formula	case	method	r(Ru···O) of the scissile bond in the transition structure [Å]	TS imaginary mode frequency with a frozen slab (absolute value) [cm⁻¹]	total net Bader charge of the adsorbed species in the TS geometry [e]	ZPE correction to the forward barrier [eV]
reaction Ru(CH3C(O)CHC(CH2)O)(acac)2* → Ru(acac)2* + CH3C(O)CHC(CH2)O* on Ru(10-15)	acac: acetylacetonate	rev-vdW-DF2	2.38	105	-1.79	-0.05